Calculated properties

With r²SCAN, we obtain for the (1 0 0) surface of Zr5Ni4Al (P4/m, No. 83) (top layer half a layer of Zr, then Ni) a surface energy γ of 2.13 J m-2.

Calculations on the (0 1 2) surface of Sb2S6O21 (P-1, No. 2) (top layer O (out of SbSO), then SO (out of SO4), 2 O, Sb (out of SbO), half a layer of O, O (out of SbO), SO, S, 3 O (out of SO4), O, 3 O, O, S2O6, SbS (out of SbSO) and SbSO) with r2SCAN+rVV10 yield a surface energy γ of 0.26 J m-2.

With r2SCAN+U, we obtain for the (0 1 0) surface of CaMn2O4 marokite (top layer half a layer of O, then O) a surface energy γ of 1.85 J m-2.

Calculations on the (40-1) surface of MgGa4O7 (C2/c) (ending in MgGa4O7 over MgGa4O7) with r²SCAN yield a surface energy γ of 1.31 J m-2.

With r2SCAN+U, we obtain for the (0 1 0) surface of MgMnGe2O6 (C2/c, No. 15) (top layer MgO2, then MnGe2O2) a surface energy γ of 0.91 J m-2.

With r2SCAN+rVV10, we obtain for the (1 1 0) surface of ordered Mg0.75Hg0.25Se (Pmn2_1, No. 31) (top layer MgSe, then MgSe and MgSe) a surface energy γ of 0.58 J m-2.

With r2SCAN+rVV10, we obtain for the (1 3 1) surface of BaSr5Te6 (C2/m, No. 12) (top layer BaSr5Te6, then BaSr5Te6) a surface energy γ of 0.42 J m-2.

Calculations on the (1 0 1) surface of In2TiO5 (indium titanate) (Pnma, No. 62) (top layer TiO2, then InO) with r²SCAN yield a surface energy γ of 0.93 J m-2.

With r2SCAN+rVV10, we obtain for the (0001) surface of Bi3Se4 (R-3m) (ending in Se over Bi) a surface energy γ of 0.15 J m-2.

With r2SCAN+rVV10, we obtain for the (1 0 0) surface of Ag2GeSe2S (Cmc2_1, No. 36) (top layer Se, then Ag) a surface energy γ of 0.25 J m-2.

With r2SCAN+rVV10, we obtain for the (1 0 0) surface of Ca4GeSe5 (I4, No. 79) (top layer half a layer of GeSe, then CaSe) a surface energy γ of 0.62 J m-2.

With r²SCAN, we obtain for the (1 1 0) surface of NaBeB3O6 (Pna2_1, No. 33) (top layer O, then Na) a surface energy γ of 1.11 J m-2.

With r²SCAN, we obtain for the (0 1 0) surface of ordered Cd0.25Zn0.75O (Pmn2_1, No. 31) (top layer Zn2O2, then O) a surface energy γ of 1.09 J m-2.

With r2SCAN+rVV10, we obtain for the (0 0 1) surface of GdOBr (gadolinium oxybromide) (P4/nmm, No. 129) (top layer Br, then Gd) a surface energy γ of 0.16 J m-2.

With r²SCAN, we obtain for the (10-12) surface of SnV2O6 (P-31m, No. 162) (top layer O, then V, O and O) a surface energy γ of 0.66 J m-2.

Calculations on the (0 1 0) surface of Cu2CdSiS4 (Pmn2_1, No. 31) (top layer 2 S, then 2 Cu) with r²SCAN yield a surface energy γ of 0.24 J m-2.